First-principles data

Within r²SCAN, intermetallic Zr2Ti3Ni2 [C2/m, no. 12] is found to have a V/N of 17 Å³/atom.